DFT results

Compound  Symmetry  Method  Result  experimental value
KMgSb  P4/nmm, no. 129  r²SCAN+rVV10  ρ 3.27 g/cc; E_hull (compound itself excluded from the hull) -128 meV/atom; E_coh 2.59 eV/atom  -
ScPd2Au  P4/mmm, no. 123  r²SCAN+rVV10  ρ 11.79 g/cc; E_hull (compound itself excluded from the hull) -14 meV/atom; E_coh 5.10 eV/atom; density of states at the Fermi level 0.18 per eV per atom  -
YBi7Mo4O24  P1, no. 1  r²SCAN  ρ 7.68 g/cc; E_hull (compound itself excluded from the hull) 11 meV/atom; E_coh 5.00 eV/atom  -
Zr3CdO  Pm-3m, no. 221  r²SCAN  ρ 7.41 g/cc; E_hull (compound itself excluded from the hull) 85 meV/atom; density of states at the Fermi level 0.98 per eV per atom  -
BaNdMgTaO6  P2_1, no. 4  r²SCAN  ρ 7.43 g/cc; E_hull (compound itself excluded from the hull) 15 meV/atom  -
Zr2GeO6  Pbcn  r²SCAN  ρ 6.05 g/cc; E_hull (compound itself excluded from the hull) 49 meV/atom; E_coh 6.65 eV/atom  -
AgBi3O6  P2_1/c, no. 14  r²SCAN  ρ 9.30 g/cc; E_hull (compound itself excluded from the hull) 38 meV/atom; E_coh 3.65 eV/atom  -
Ga3AlN4  Cm, no. 8  r²SCAN  ρ 5.45 g/cc; E_hull (compound itself excluded from the hull) 4 meV/atom; E_coh 4.80 eV/atom  -
Lu5RhAu9  I4mm, no. 107  r²SCAN  ρ 15.59 g/cc; E_hull (compound itself excluded from the hull) 33 meV/atom; E_coh 4.73 eV/atom; density of states at the Fermi level 0.39 per eV per atom  -
Ba2InPaS6  P2_1/c, no. 14  r²SCAN  ρ 5.04 g/cc; E_hull (compound itself excluded from the hull) 0 meV/atom; E_coh 4.94 eV/atom  -
ZnNi3O5  Pbcm, no. 57  r²SCAN+U  ρ 6.42 g/cc; E_hull (compound itself excluded from the hull) 92 meV/atom; density of states at the Fermi level 0.23 per eV per atom  -
ScAsS3  P2_1/m, no. 11  r²SCAN+rVV10  ρ 3.27 g/cc; E_coh 4.40 eV/atom  -
BaAl4SnTe8  C2  r²SCAN  ρ 4.70 g/cc; E_hull (compound itself excluded from the hull) 39 meV/atom; E_coh 3.45 eV/atom  -
Mg6Sn2Sb  P-3m1, no. 164  r²SCAN  ρ 3.59 g/cc; E_hull (compound itself excluded from the hull) 64 meV/atom; E_coh 2.39 eV/atom; density of states at the Fermi level 0.28 per eV per atom  -
MoAlP  I4mm  r²SCAN  ρ 6.15 g/cc; E_coh 4.72 eV/atom; density of states at the Fermi level 0.082 per eV per atom  -
In2S3  Cm, no. 8  r²SCAN  ρ 4.54 g/cc; E_hull (compound itself excluded from the hull) 33 meV/atom; E_coh 3.47 eV/atom  In2S3 (I41/amd): cohesive energy = 3.45 eV per atom (heats of formation); In2S3 (β, I41/amd): density = 4.61 g/cm³
Sn2IrO6  P42/mnm  r²SCAN  ρ 8.30 g/cc; E_hull (compound itself excluded from the hull) 63 meV/atom; E_coh 4.91 eV/atom  -
Mg3Ga9O16  P-4m2, no. 115  r²SCAN  ρ 5.40 g/cc; E_hull (compound itself excluded from the hull) 66 meV/atom; E_coh 4.95 eV/atom; density of states at the Fermi level 0.05 per eV per atom  -
Li8CuAg2AuSb4  I-42m, no. 121  r²SCAN  ρ 6.11 g/cc; E_hull (compound itself excluded from the hull) 16 meV/atom; E_coh 2.76 eV/atom  -
MnO  I-4m2, no. 119  r²SCAN+U  ρ 4.46 g/cc  MnO (Fm-3m): density = 5440 kg/m³, or 5.44 g/cm³ (293 K)
LaMoO3  Cmcm, no. 63  r²SCAN+U  ρ 7.08 g/cc; E_hull (compound itself excluded from the hull) 86 meV/atom  -
MgZn4O5  P2_1, no. 4  r²SCAN  ρ 5.14 g/cc; E_hull (compound itself excluded from the hull) 20 meV/atom; E_coh 4.06 eV/atom  -
MgGaF3  P4mm, no. 99  r²SCAN  ρ 3.96 g/cc; E_coh 4.31 eV/atom  -
Na6GaH8  Fm-3m, no. 225  PBEsol  ρ 1.74 g/cc; E_hull (compound itself excluded from the hull) 98 meV/atom; density of states at the Fermi level 0.15 per eV per atom  -
PaU3MoRe  P3m1, no. 156  r²SCAN+rVV10  ρ 18.61 g/cc; E_hull (compound itself excluded from the hull) 72 meV/atom; E_coh 6.46 eV/atom; density of states at the Fermi level 0.61 per eV per atom  -
ErMn4Fe2Sn6  Cmm2  r²SCAN  ρ 8.32 g/cc; E_hull (compound itself excluded from the hull) 17 meV/atom; density of states at the Fermi level 0.48 per eV per atom  -
NbZnSi  Cmcm, no. 63  r²SCAN+D4  ρ 6.74 g/cc; E_hull (compound itself excluded from the hull) 156 meV/atom; density of states at the Fermi level 0.65 per eV per atom  -
V3O4  I-43m  r²SCAN  ρ 4.91 g/cc; E_hull (compound itself excluded from the hull) 88 meV/atom; E_coh 6.09 eV/atom  -
SiO2  Ibam  r²SCAN  ρ 2.57 g/cc; E_hull (compound itself excluded from the hull) -386 meV/atom; E_coh 6.47 eV/atom  SiO2 (amorphous): cohesive energy = 1851.5 kJ/mol (298 K, enthalpy of atomisation from thermochemical data); SiO2 (hexagonal quartz-like): density = 2.65 g/cm³
CaNd3Te4  Pm-3m, no. 221  r²SCAN  ρ 6.35 g/cc; E_hull (compound itself excluded from the hull) 17 meV/atom; density of states at the Fermi level 0.49 per eV per atom  -
Ag6Ge4Si4BP13  I-4, no. 82  r²SCAN  ρ 4.72 g/cc; E_coh 3.73 eV/atom  -
Li2YScGe2  P-4m2, no. 115  r²SCAN  ρ 3.64 g/cc; E_hull (compound itself excluded from the hull) 142 meV/atom; E_coh 3.82 eV/atom  -